Simulation summary

Within rev-vdW-DF2, H_ad–Hf_W complex, free-standing 2H-phase WS2 single layer is found to have a stable charge state at midgap Fermi level of -1 e.